DFT results

Task: estimate the r2SCAN+rVV10 result for Ag1 La2 Sc1 Se5 (space group Cmc2<sub>1</sub>).
Answer: energy separation ΔE to the next valence band 0.45 eV

Task: estimate the r²SCAN result for Ga1 Ti1 V2 (space group Ama2).
Answer: 11 component of the elastic stiffness tensor in Voigt notation 258 GPa, 12 component of the elastic stiffness tensor in Voigt notation 75.8 GPa, 13 component of the elastic stiffness tensor in Voigt notation 74.2 GPa, 22 component of the elastic stiffness tensor in Voigt notation 216 GPa, 23 component of the elastic stiffness tensor in Voigt notation 79.8 GPa and 33 component of the elastic stiffness tensor in Voigt notation 199 GPa

Task: estimate the r²SCAN result for Ba2 Mg15 Zn2 (space group R-3m).
Answer: mean net atomic charge of Ba from Bader analysis 1.06 e and mean net atomic charge of Zn from Bader analysis -1.20 e

Task: estimate the r²SCAN result for Fe1 Si2 Zr6 (space group P-62m).
Answer: volume per atom 20 Å³/atom

Q: What does r²SCAN give for ordered Hf<sub>0.5</sub>Zr<sub>0.5</sub>Ir (space group Cmcm)?
A: The maximum ρλ over the transport axes is 55.7 ×10⁻¹⁶ Ω m².

Task: estimate the r²SCAN result for Ga1 Ge2 V2 (space group Cmce).
Answer: mean net atomic charge of V from Bader analysis 0.77 e, mean net atomic charge of Ga from Bader analysis -0.35 e and mean net atomic charge of Ge from Bader analysis -0.59 e

Q: What does r²SCAN give for Y6MgAl5 (space group Cmmm)?
A: The ε″ (interband, 3 eV) is 15 and the ε″ (interband, 5 eV) is 4.0.

Q: What does r²SCAN give for Cu1 In4 S8 Sb1 (space group R3m)?
A: The colour parameter L* is 63, the CIE 1976 a* coordinate is -2, the colour coordinate b* is 2 and the CIELAB chroma is 3.

Task: estimate the r²SCAN result for Cu2AuZn2 (space group C2/m).
Answer: 46 component of the elastic stiffness tensor in Voigt notation -5.8 GPa

Q: What does r²SCAN give for In1 Li6 Tl3 (space group P2<sub>1</sub>/m)?
A: The enthalpy of formation is -0.3 eV atom⁻¹.

Task: estimate the r2SCAN + SOC result for SrSbS2F (space group P4/nmm).
Answer: r2SCAN band gap with spin-orbit coupling 0.19 eV

Q: What does r2SCAN+rVV10 give for Ac1 Na2 Sm1 Te4 (space group P2/m)?
A: The energy separation ΔE to the next valence band is 0.00 eV.

Task: estimate the r2SCAN shifted to the HSE06 gap result for K2BeSnF6 (space group P1).
Answer: long-wavelength refractive index 1.46, high-frequency dielectric constant 2.14, optical constant n at 589 nm 1.48, birefringence Δn at long wavelengths 0.015, optical birefringence at 589 nm 0.019 and Abbe value 39

Q: What does r²SCAN give for Ba2 Ge3 (space group Cmcm)?
A: The n(Ba 5p) per atom summed over filled states is 6.0, the DOS-weighted average of E − E<sub>F</sub> over occupied Ba 5p states is -13.91 eV, the n(Ge 4s) per atom summed over filled states is 1.5, the DOS-weighted average of E − E<sub>F</sub> over occupied Ge 4s states is -8.44 eV, the n(Ge 4p) per atom summed over filled states is 3.3 and the DOS-weighted average of E − E<sub>F</sub> over occupied Ge 4p states is -2.67 eV.

Q: What does r2SCAN+rVV10 give for C<sub>17</sub>H<sub>15</sub>BrO (space group C2)?
A: The b-axis electron effective mass is 6.0 m_0, the electron effective mass at 10° from the normal to the ab plane is 18 m_0 and the electron m* at 10° relative to the a axis is 45 m_0.

Task: estimate the r2SCAN+rVV10 result for Br2 I2 Pd1 Tl2 (space group Pmm2).
Answer: enthalpy of formation -0.6 eV atom⁻¹